Calculated properties

r²SCAN+rVV10 predicts that the reaction Si-CH3 + H2S → Si-SH + CH4 of one molecule with one Si-CH3 bond in hydrogenated amorphous silicon carbonitride (SiCN:H) with 39% H (modelled as Si36N22C28H54) (at one 1.88 Å bond picked for a low transition state, with the attacked Si bonded to 1 N and 3 C, and the leaving C to 3 H and 1 Si at angles of 106°, 112° and 116° to the bond) (remark: this method missed its lab check on reaction energies; the glass is a bond-switching model) has a change in Gibbs free energy for reaction plus byproduct release to the gas at 1 bar per gaseous species and 25 °C of -0.72 eV, a change in Gibbs free energy for reaction plus byproduct release to the gas at 1 bar per gaseous species and 400 °C of -0.64 eV and a change in Gibbs free energy for reaction plus byproduct release to the gas at 1 bar per gaseous species and 900 °C of -0.53 eV.
r²SCAN+rVV10 predicts that the reaction P-O + NH3 → P-NH2 + H-O of one molecule with one P-O bond in amorphous phosphosilicate with a 1:8 phosphorus-to-silicon atom ratio (represented by Si₃₂P₄O₇₄) (attack on the P of an PO4 unit at one 1.59 Å bond chosen for a low saddle point, leaving O shared by 2 P with a bridging angle of 132°) (remark: this method missed its lab check on reaction energies; the glass is a bond-switching model) has a ΔG_rxn (25 °C, each gas at 1 bar) of 0.47 eV, a ΔG_rxn (400 °C, each gas at 1 bar) of 1.12 eV and a ΔG_rxn (900 °C, each gas at 1 bar) of 1.94 eV.
r²SCAN+rVV10 predicts that the reaction Si-C + HCl → Si-Cl + H-C of one molecule with one Si-C bond in organosilicate glass (SiCOH) with 25% of its bridges as Si-CH₂-Si (Si₃₂C₁₆O₄₈H₃₂ model) (a single typical 1.86 Å bond between the attacked Si (bound to 2 O, 2 C) and the leaving C (bound to 2 H, 2 Si, angles to the bond 107°, 110°, 115°)) (remark: this method missed its lab check on reaction energies; the glass is a bond-switching model) has a ΔG_rxn (25 °C, each gas at 1 bar) of 0.88 eV, a ΔG_rxn (400 °C, each gas at 1 bar) of 1.47 eV and a ΔG_rxn (900 °C, each gas at 1 bar) of 2.24 eV.
r²SCAN+rVV10 predicts that the reaction Si-C + HF → Si-F + H-C of one molecule with one Si-C bond in amorphous silicon oxycarbide with 9% C and no H (modelled as Si42C10O64) (at one 1.89 Å bond picked as typical, with the attacked Si bonded to 2 O and 2 C, and the leaving C to 4 Si at angles of 82°, 112° and 120° to the bond) (remark: this method missed its lab check on reaction energies; the glass is a bond-switching model) has a ΔG_rxn (25 °C, each gas at 1 bar) of 0.17 eV, a ΔG_rxn (400 °C, each gas at 1 bar) of 0.78 eV and a ΔG_rxn (900 °C, each gas at 1 bar) of 1.57 eV.
r²SCAN+rVV10 predicts that the reaction Si-O + NH3 → Si-NH2 + H-O of one molecule with one Si-O bond in a-SiO₂ (1 OH per 6 Si, Si₃₆O₇₅H₆ supercell) (attack on the Si of an SiO4 unit at one 1.63 Å bond chosen for a low saddle point, leaving O shared by 2 Si with a bridging angle of 138°) (remark: this method missed its lab check on reaction energies; the glass is a bond-switching model) has a ΔG_rxn (25 °C, each gas at 1 bar) of 0.52 eV, a ΔG_rxn (400 °C, each gas at 1 bar) of 1.13 eV and a ΔG_rxn (900 °C, each gas at 1 bar) of 1.89 eV.
r²SCAN+rVV10 predicts that the reaction Si-N + HCl → Si-Cl + H-N of one molecule with one Si-N bond in Si₃N₄ glass (scission of a representative 1.68 Å bond, with 4 N around the attacked silicon and 3 Si around the leaving nitrogen, whose other bonds lie 126° and 137° from it) (remark: this method missed its lab check on reaction energies; a learned potential made the glass; other bonds change too; the molecule splits at another bond first; the attacked bond doesn't fully break) has a ΔG_rxn (25 °C, each gas at 1 bar) of 4.19 eV, a ΔG_rxn (400 °C, each gas at 1 bar) of 4.83 eV and a ΔG_rxn (900 °C, each gas at 1 bar) of 5.66 eV.
r²SCAN+rVV10 predicts that the reaction Si-O + HF → Si-F + H-O of one molecule with one Si-O bond in Zn₂SiO₄ glass (single site picked for low TS energy, d(Si–O) = 1.64 Å, attacked Si coordination 4 O, leaving O coordination 1 Si + 2 Zn, angles to the bond at that O = 108°, 125°) (remark: this method missed its lab check on reaction energies; a learned potential made the glass; other bonds change too; the search is unsure in glasses with a metal; includes a lasting rearrangement of the glass) has a ΔG_rxn (25 °C, each gas at 1 bar) of -0.06 eV, a ΔG_rxn (400 °C, each gas at 1 bar) of 0.52 eV and a ΔG_rxn (900 °C, each gas at 1 bar) of 1.27 eV.
r²SCAN+rVV10 gives the reaction In-O + H2O → In-OH + H-O of one molecule with one In-O bond in InGaZnO₄ glass (at one 2.09 Å bond picked as typical, with the attacked In bonded to 5 O, and the leaving O to 1 Ga, 1 Zn and 1 In at angles of 102° and 137° to the bond) (remark: this method missed its lab check on reaction energies; a learned potential made the glass; other bonds change too; the search is unsure in glasses with a metal; the attacked bond doesn't fully break; the search may have missed a lower form) a ΔG_rxn (25 °C, each gas at 1 bar) of 1.59 eV, a ΔG_rxn (400 °C, each gas at 1 bar) of 2.24 eV and a ΔG_rxn (900 °C, each gas at 1 bar) of 3.07 eV.